Calculated properties

Calculations on brittle cleavage on a (111) plane containing an interstitial hydrogen layer in Ir in Fm-3m, #225 (1 H per primitive in-plane unit cell (planar density 15.63 × 10¹⁴ cm⁻²), electrically neutral cell, fracture plane between layers originally 2.22 Å apart) with r2SCAN (remark: not checked against measurements) yield a rigid ΔW_sep per H atom (doped minus pure crystal) of -1.31 eV, a critical cleavage stress σc for rigid separation of 18.5 GPa and a relative change in cohesive strength (peak traction) vs. the pure crystal of -56.7 %.
Calculations on an ordered monolayer of the phosphonic acid C18H39O3P (R-PO(OH)2 → RPO3H* + H*, R = octadecyl, H* on a surface anion) on bare tetragonal SrTiO3(001), SrO-ended (2.2 molecules/nm², 2 per cell) with rev-vdW-DF2 (remark: this kind of calculation missed its lab check; protons moved, so the layer isn't quite the equation's product; includes a rearrangement of the surface) yield a height of the monolayer's topmost atom above that of the uncoated surface, excluding hydrogen atoms of 12.4 Å.